Formula	Space group	Method	Remark	Incompressibility [GPa]
LiY4Zn2Al	R-3m	DFT (PBEsol)	-	56
MoTi5N6	P4/mmm	DFT (PBEsol)	-	311
ordered V2BSn0.5Ge0.5	P-6m2	PET-MAD-S 1.6 (machine-learned potential)	-	149
Sr2LaBiO6	R-3	HISS	-	120
ordered HgS0.5Se0.25Te0.25	I-4	DFT (PBEsol)	-	53
PbRe2O6	P-31m	DFT (PBEsol)	doubtful	97
ZnPbSn2P3Sb	P1	PET-OMAD-S (machine-learned potential)	-	42
FrScO2	I-42d	DFT (r2SCAN)	-	51
Ca3FeCu2O6	C2/m	PET-OMat-S (machine-learned potential)	-	112
Zn3Te2Cl2	I213	PBE0-1/3+SOC	-	28
CsRb2MgCl5	Immm	DFT (PBEsol)	-	20
Y4Sb2S3	P-3m1	HSE06+D3(BJ)	-	48